Crystal, Space group, System, Functional, Remark, Result
Rh2Pt4In7Sn, No. 6, -, DFT-PBEsol, -, atomic volume 20.5 Å^3/atom
Ti3In2, R-3m, "(0001) surface, 14.6 Å film", DFT-PBEsol, -, net magnetic moment μ 0.10 μB per atom
CeCr4Mn3O12, No. 204, "neutral Cr on the Mn site, 40-atom cell, from the pure elements", DFT-r2SCAN, not the ground state; doubtful: it includes the strain energy of another functional's geometry, formation energy E_f 0.25 eV
NbMoS4, No. 59, "sheet, 2 layers", r2SCAN+D3(BJ), -, cleavage energy 0.48 J/m2
Ti2HfIr2CoAl2, No. 115, -, DFT-HSE06, -, mean density of states in a window of roughly ±0.4 eV centred on EF 0.355 states/eV per atom
Ni3PtSi8, Pm-3m, -, MACE-MPA-0 (machine-learned potential), -, transverse sound velocity vt of the polycrystalline aggregate 2.482 km/s; Debye characteristic temperature from elastic data 344.6 K
Cd4ZnHg3Se4Te4, No. 8, -, DFT-PBEsol, -, ρ 6.594 g/cm^3; mean nearest-neighbour distance 2.659 Å; lattice parameter a 29.04 Å; cell length b 4.420 Å; length of lattice vector c 7.655 Å; conventional unit-cell parameter β 95.09 °
AgLiCdSiSe3S, P1, -, DFT-HSE06, -, calculated VBM–CBM gap 2.22 eV
CdHg4S2Se3, No. 44, "(100) face, 8.5 Å film", r2SCAN+D3(BJ), -, calculated VBM–CBM gap 0.96 eV
ScZrRuFe, No. 216, "(110) face, 6.7 Å film", HSE03, doubtful: it includes the strain energy of another functional's geometry, surface energy 1.47 J/m2
barium hexafluoroplumbate (BaPbF6), No. 166, "neutral missing F atom, 24-atom cell", DFT-HSE06, -, average outward breathing displacement of the defect's nearest neighbours 0.062 Å; displacement d_max of the most displaced host atom 0.519 Å
Fe2Al, No. 139, "(100) face, 7.2 Å film", PET-OMat-S (machine-learned potential), -, surface energy 2.31 J/m2